Computed values

With DFT (PBEsol), we obtain for the band of the bend of OH bonded to Si (mixed with the Si-O stretch of OH bonded to Si; the higher in wavenumber of 2 such; one mode per cell) at the reacting site before the step O-HfCl3* + N2H4 → O-HfCl2(NHNH2)* + HCl (earlier: HfCl4 binds at O-H and loses Cl as HCl) on α-cristobalite SiO2(101) with 4.9 single silanols per nm² (1.6 nm² cell) (remark: not checked against measurements; rough, from few k-points) an absolute IR intensity A per cell (E ∥ surface, both directions summed) of 93 km/mol.